Calculated properties

| crystal | space group | method | remark | formation energy [eV atom⁻¹] |
|---|---|---|---|---|
| Ta₃W₂C₅ | C2/m, monoclinic | optB88-vdW | doubtful: it includes the strain energy of another functional's geometry | -0.33 |
| NbVN₂ | Pmm2, orthorhombic | PET-OMat-S (machine-learned potential) | - | -1.12 |
| CsGeI₃ (cesium triiodogermanate) | P4/mbm, tetragonal | MACE-MPA-0 (machine-learned potential) | - | -0.99 |
| ordered WS₁.₅Te₀.₅ | P3m1, trigonal | DFT (r2SCAN) | doubtful: it includes the strain energy of another functional's geometry | -0.66 |